DFT results

r2SCAN+rVV10 predicts that substitutional Sb on the S site in NbMo3SSe7 (P3m1) (substitution level 1/4) has a D(E) averaged from about 0.4 eV below to about 0.4 eV above EF of 0.287 states/eV per atom.
TASK predicts that substitutional Zr on the Au site in β-Ti3Au (25% Zr doping) has a D(E) averaged from about 0.4 eV below to about 0.4 eV above EF of 1.108 states/eV per atom.